## C22H28Ag2N4O10S2 (P-1)
r²SCAN+rVV10 results
E_form: -0.35 eV per atom

## monoclinic CsRbTiSe2S (C2/m)
r²SCAN+rVV10 results
E_form: -1.52 eV per atom

## orthorhombic Hf6CoRh5 (Cmmm)
r²SCAN results
E_form: -0.80 eV per atom

## monoclinic Tc2O2F3 (C2/c)
r²SCAN results
E_form: -2.04 eV per atom

## monoclinic KMgVCl6 (C2/c)
r²SCAN+U+rVV10 results
E_form: -1.89 eV per atom

## rhombohedral RbLuPo2 (R-3m)
r²SCAN+rVV10 results
E_form: -1.28 eV per atom

## monoclinic CrUS4 (P2/m)
r²SCAN+rVV10 results
E_form: -1.29 eV per atom

## triclinic Co3OF5 (P-1)
r²SCAN+U results
E_form: -2.09 eV per atom

## triclinic Na2CuInF8 (P-1)
r²SCAN results
E_form: -2.45 eV per atom

## triclinic Rb3VF6 (P-1)
r²SCAN+U results
E_form: -3.15 eV per atom

## cubic YAlF6 (Fm-3m)
r²SCAN results
E_form: -4.13 eV per atom

## C12H21NO (P21)
r²SCAN+rVV10 results
E_form: -0.16 eV per atom

## tetragonal MgRu2Sn (P4/mmm)
r²SCAN results
E_form: -0.08 eV per atom

## tetragonal CoCuSn4 (P4/mmm)
r²SCAN results
E_form: 0.07 eV per atom

## monoclinic YMg3Ni (P2_1/m)
r²SCAN results
E_form: -0.15 eV per atom

## IrI3 (C2/m)
r²SCAN+rVV10 results
E_form: -0.20 eV per atom

## triclinic NaCeP2S6 (P-1)
r²SCAN results
E_form: -1.11 eV per atom

## monoclinic SnVF4 (C2/c)
r²SCAN+U results
E_form: -2.63 eV per atom

## cubic Y2Pd6Si (Fm-3m)
r²SCAN results
E_form: -0.89 eV per atom

## triclinic AgICl5 (P-1)
r²SCAN+rVV10 results
E_form: -0.41 eV per atom

## K2MnCl4·2H2O (I-42m)
r²SCAN+U results
E_form: -1.57 eV per atom

## hexagonal SrMg2In3 (P6_3/mmc)
r²SCAN results
E_form: -0.27 eV per atom

## monoclinic Na3VBr6 (C2)
r²SCAN+U+rVV10 results
E_form: -1.47 eV per atom

## tetragonal Sr2SeS (P4/mmm)
r²SCAN+rVV10 results
E_form: -2.42 eV per atom